At the TM level, TiS$_2$I$_2$ (space group C2/m) shows a calculated gap between filled and empty levels of 0.785 eV. According to HSE06, In substituting for Hg in RbHgSbSe3 (space group P21/c) (1 in 4) has a calculated gap between filled and empty levels of 0.000 eV.